Computed values

1. oxygen adsorbed on Mo(110) after dosing 1.35 L O₂ at 350 K: kinetic Monte Carlo on BEEF-vdW (VASP) O* coverage 0.30 ML
2. single Li atom moving along the O–Si⁴⁺–O linkage around site no. 21 (θ(Si–O–Si) = 150°, 141°) at the model B Si(001)–SiO₂ interface with -1.5% applied strain and a total charge of +1: HSE06 (VASP, on relaxed structures, arrangements: 3) reaction energy ΔE for the diffusion step -0.550 eV
3. a Σ11(113) grain boundary in Cu with S for its roomy atom, in a 2-fold cell: r2SCAN segregation energy per defect -0.26 eV, γGB 0.16 J/m^2, grain boundary excess volume 0.894 Å, specific GB resistivity γ 0.688 fΩ m²
4. O* on Pt_ML/Ir(111) after O₂ exposure (1 L, T = 450 K): the mean of r2SCAN and BEEF-vdW incremental adsorption energy per atom for the last O atoms -0.64 eV, average O adsorption energy -0.57 eV
5. Al for Si in plane 3 (site 1, with 3 Ge and 1 Si as neighbours) at a contact of amorphous Ti0.50(Si,Ge)0.50 on Si0.5Ge0.5, sample 4: r2SCAN added volume ΔV from the dopant -0.477 Å^3, post-dopant-removal residual energy 0.00093 eV, residual volume change after dopant removal (absolute value) 0.65 Å^3
6. oxygen adsorbed on Rh(111) strained by +1%: RPA (GPAW, free layers: 2, k points: 12, layers: 4) O adsorption energy at 1/4 ML coverage -1.84 eV, ΔE_ads(O, 1/4 → 1/2 ML) -1.52 eV
7. Sn for Si in plane 1 (site 4, with 4 Ti and 3 Si as neighbours) at a contact of amorphous Ti0.50Si0.50 on Si, sample 1: HSE06 + SOC segregation energy E_seg from the bulk -0.26 eV, ΦBn shift 0.03 eV
8. Σ13(510) grain boundary in Cu (second structure) with O at interstitial site 2: r2SCAN (CP2K, on a learned potential's structure, mesh ang: 28, transmission mesh ang: 130) specific GB resistivity γ 0.579 fΩ m²
9. oxygen on a monolayer of Al on Ag on Au(111): r2SCAN (our DFT code, four layers) O adsorption energy at 1/4 ML coverage -4.50 eV
10. aluminum dopant replacing silicon at site 1 of atomic plane 4 (coordinated by 4 Si) at the interface between silicon and amorphous Ti₀.₅₀Si₀.₅₀, sample 14: r2SCAN added volume ΔV from the dopant -0.632 Å^3, post-dopant-removal residual energy 0.00055 eV, residual volume change after dopant removal (absolute value) 0.34 Å^3
11. Ga for Si in plane 3 (site 1, with 4 Si as neighbours) at a contact of amorphous Ti0.50Si0.50 on Si, sample 7: r2SCAN added volume ΔV from the dopant 1.32 Å^3, post-dopant-removal residual energy 0.00036 eV, residual volume change after dopant removal (absolute value) 0.011 Å^3
12. Σ27(115) copper grain boundary with oxygen segregated to interstitial position 2 and sulfur to the spacious substitutional position: r2SCAN segregation energy per defect -0.38 eV, grain boundary excess volume 1.70 Å
13. O–Si⁴⁺–O migration pathway for P around site 79 of amorphous SiO₂ sample A (Si–O–Si angles of 137° and 138°): HSE06 (VASP, on relaxed structures, mesh: 1, relaxer: hse06, test path: True) migration barrier height ΔEm 1.51 eV
14. Σ3(112) boundary in tungsten (3-fold cell) with F segregated to interstitial site 1, Si to interstitial site 3 and P to the tight substitutional site: r2SCAN (our DFT code, on a learned potential's structure, mesh ang: 32) segregation energy per defect -0.16 eV
15. a (10-14) grain boundary in Ru, second form, with its tight atom taken out: r2SCAN (VASP, on a learned potential's structure, cutoff ev: 450, mesh ang: 45, semicore: True) segregation energy per defect -2.29 eV, γGB 2.208 J/m^2
16. Rh Σ11(332) grain boundary with C at interstitial site 1: r2SCAN (our DFT code, on a learned potential's structure) specific GB resistivity γ 0.429 fΩ m²
17. Si⁰–Si²⁺–O diffusion pathway for antimony at the interface between (001) silicon and SiO₂ (model A, entry 28: Si–Si = 2.35 Å, Si–O–Si = 141°): HSE06 formation energy referenced to the atom in crystalline Si 4.49 eV
18. boron dopant replacing silicon at site 1 of atomic plane 5 (coordinated by 4 Si) at the interface between silicon and amorphous Ti₀.₅₀Si₀.₅₀, sample 5: r2SCAN (our DFT code, on VASP's structure) segregation energy E_seg from the bulk -0.6 eV, ΦBn shift 0.860 eV
19. Ga dopant occupying Si site 2 in layer 2 of an amorphous Ti₀.₅₀(Si,Ge)0.50 contact to Si₀.₅Ge₀.₅ (2 Ge and 2 Si nearest neighbors, sample 3): r2SCAN (VASP, relaxed, k points: 4) segregation energy E_seg from the bulk -0.4 eV, ΦBn shift 0.200 eV, added volume ΔV from the dopant -3.32 Å^3
20. fluorine diffusion via Si⁰–Si²⁺–O in Si(001)/SiO₂ interface model A (entry 22, d(Si–Si) = 2.38 Å, ∠Si–O–Si = 139°) with charge q = -1: HSE06 defect formation energy relative to the atom in c-Si and an equally charged host -1.22 eV, reaction energy ΔE for the diffusion step -0.920 eV, migration barrier height ΔEm 0 eV
21. P dopant occupying Si site 1 in layer 2 of an amorphous Ti₀.₅₀(Si,Ge)0.50 contact to Si₀.₅Ge₀.₅ (2 Ge and 2 Si nearest neighbors, sample 15): HSE06 + SOC segregation energy E_seg from the bulk -1.14 eV, ΦBn shift -0.390 eV
22. Si hopping along Si⁰-Si¹⁺-O at a Si(110)/SiO2 interface, model B (entry 30: Si-Si 2.34 Å, Si-O-Si 133°): HSE06 (CP2K, on relaxed structures) formation energy referenced to the atom in crystalline Si 3.57 eV
23. Mo Σ5(210) grain boundary with substitutional S at the tight site: r2SCAN (VASP, on a learned potential's structure, cutoff ev: 450, grain ang: 10.5, mesh ang: 32, relaxed ang: 7.5, semicore: True) segregation energy per defect -2.68 eV, γGB 0.35 J/m^2
24. Rh Σ19(331) GB with F_Rh at the loose site: r2SCAN (our DFT code, on a learned potential's structure, mesh ang: 32) segregation energy per defect -2.44 eV, γGB -1.21 J/m^2
25. a Σ11(113) grain boundary in Ir with Si in hole 1 and B in hole 2 and B in hole 3, in a 2-fold cell: r2SCAN segregation energy per defect -0.71 eV, γGB -0.79 J/m^2, grain boundary excess volume 1.33 Å, specific GB resistivity γ 1.063 fΩ m²
26. O on Ir–Os–Ir(111) under +4% strain: the mean of r2SCAN and BEEF-vdW O adsorption energy at 1/4 ML coverage -1.66 eV, ΔE_ads(O, 1/4 → 1/2 ML) -1.13 eV, adsorption energy of oxygen on increasing the coverage from 1/2 to 1 ML -0.49 eV, energy change on swapping the surface and subsurface layers under oxygen -0.060 eV/atom
27. arsenic impurity in a cavity of the amorphous Ti₀.₅₀Si₀.₅₀ overlayer at its contact with the silicon substrate (site 3, neighbouring 4 Ti and 4 Si, sample 17): r2SCAN added volume ΔV from the dopant 15.5 Å^3, post-dopant-removal residual energy -3e-05 eV, residual volume change after dopant removal (absolute value) 0.046 Å^3
28. arsenic dopant replacing silicon at site 2 of atomic plane 4 (coordinated by 4 Si) at the interface between silicon and amorphous Co₀.₅₀Si₀.₅₀, sample 2: r2SCAN (our DFT code, on VASP's structure) segregation energy E_seg from the bulk -0.65 eV, ΦBn shift -0.840 eV
29. Σ17(530) grain boundary in molybdenum containing an interstitial carbon impurity at site 2: r2SCAN segregation energy per defect -2.24 eV, grain boundary excess volume 0.308 Å
30. arsenic dopant replacing germanium at site 2 of atomic plane 2 (coordinated by 4 Ge) at the interface between germanium and amorphous Ti₀.₅₀Ge₀.₅₀, sample 1: r2SCAN (VASP, unrelaxed, k points: 4) segregation energy E_seg from the bulk -0.51 eV, ΦBn shift -0.260 eV
31. H hopping along O-Si⁴⁺-O in amorphous SiO2, model A (around 100: Si-O-Si 144° and 140°) with charge +1: HSE06 (VASP, on relaxed structures, force limit: 0.01, relaxer: hse06) defect formation energy relative to the atom in c-Si and an equally charged host -5.00 eV
32. carbon impurity in a cavity of the amorphous Ti₀.₅₀Si₀.₅₀ overlayer at its contact with the silicon substrate (site 3, neighbouring 1 Ti and 3 Si, sample 1): r2SCAN added volume ΔV from the dopant 4.02 Å^3, post-dopant-removal residual energy 0.00068 eV, residual volume change after dopant removal (absolute value) 0.018 Å^3